Simulation summary

r2SCAN+rVV10 gives SiH4 adsorbed on a-Al2O3 (7.2 OH/nm²) (in-plane cell area 1.11 nm²) (remark: includes a surface proton's move; one patch of a glass that a learned potential made; the slab has a lower form) a minimum Si(molecule)–O(surface) distance of 2.88 Å and a Bader charge of the adsorbate of 0.00 e. r2SCAN+rVV10 predicts that Si3H8 adsorbed on a-Si2N2O with NH2, OH and NH surface densities of 1.7, 3.4 and 3.4 nm⁻² (in-plane cell area 1.18 nm²) (remark: one patch of a glass that a learned potential made; the slab has a lower form) has a minimum Si(molecule)–O(surface) distance of 3.11 Å.